crystal  system  method  remark  k_B T² d ln k/dT for the reaction from the adsorbed state at 250 °C [eV]  log10 of the prefactor of the reaction from the adsorbed state in s⁻¹ at 250 °C  lg(k/s⁻¹) for the reaction starting from the adsorbed state, 250 °C  lg(k_rev/s⁻¹), T = 250 °C  log10 of the reactive sticking probability at 250 °C
methylated amorphous SiO2 (a model of SiOCH), with 2.8 Si-CH3 and 1.4 OH per nm²  reaction O-H* + SiH2(NEt2)2 → O-SiH2(NEt2)* + HNEt2 (SiH2(NEt2)2 = bis(diethylamino)silane), 1.45 nm² cell, gas at 10 Pa  transition-state theory on r2SCAN+rVV10  this method missed its lab check on sticking probabilities; a higher saddle may lie on the way; one patch of a glass that a learned potential made; the slab may have a lower form  0.48  12.0  7.4  6.9  -3.2